Simulation summary

We ran DFT (r2SCAN) on Pd5AlP (P4/mmm) and found that its bulk modulus B is 185 GPa. When LiScSiO4 (Pnma) is calculated with an optimally tuned hybrid, the theoretical band gap Eg is 8.29 eV.